Ta8Nb (space group I4/mmm, tetragonal) | SCAN+rVV10 | computed band gap Eg 0.00 eV